Simulation summary

r2SCAN predicts that interstitial Pt in zinc-blende GaAs (space group F-43m) (neutral) (remark: rough, as an atom is too loosely held to be harmonic) has an on-site force constant of Pt (softest direction) of 2.1 eV/Å², an on-site force constant of Pt (intermediate direction) of 6.9 eV/Å² and an on-site force constant of Pt (stiffest direction) of 6.9 eV/Å².